With LDA, we obtain for WRu6Ti5 (space group Cmmm) a heat of formation of -0.61 eV/atom. With r2SCAN, we obtain for SrScNi2Ga2 (space group P-3m1) a heat of formation of -0.53 eV/atom. Calculations on PdGeO3 (space group C2/m) with r2SCAN+rVV10 yield a heat of formation of -1.25 eV/atom. With PBEsol, we obtain for anti-CdCl2-type Cs2O a heat of formation of -1.06 eV/atom. Experiment gives it a formation enthalpy of -346 kJ/mol (hexagonal, 298 K). Calculations on Ba3SiO5 (space group I4/mcm) with PBEsol yield a heat of formation of -2.92 eV/atom. Calculations on Cd4SnTe5 (space group R-3m) with PET-OMat-S (machine-learned potential) yield a heat of formation of -0.29 eV/atom. Calculations on TaZnPd6 (space group P-6m2) with r2SCAN yield a heat of formation of -0.43 eV/atom. With r2SCAN, we obtain for Ti4P5 (space group I4/m) a heat of formation of -1.02 eV/atom. With r2SCAN, we obtain for Be2SnSiP4 (space group I-4) a heat of formation of -0.36 eV/atom. With PBEsol+D3, we obtain for Sn4Pb (space group P-3m1) a heat of formation of 0.00 eV/atom. With PET-OMat-S (machine-learned potential), we obtain for AlPS2Se2 (space group P1) a heat of formation of -0.48 eV/atom. With r2SCAN, we obtain for CuIn4ScO8 (space group F-43m) a heat of formation of -1.95 eV/atom.